Q: What does r2SCAN give for interstitial Rh (Rh_i) diffusion in Nb (Im-3m)?
A: The Bader charge of Rh in the lowest-energy configuration is -1.51 e, the magnetic moment of Rh in the lowest-energy state is 0 μB, the relaxation volume Ω_rel of the lowest-energy state is 23.1 Å³ and the nearest rhodium-niobium separation in the lowest-energy state is 2.32 Å.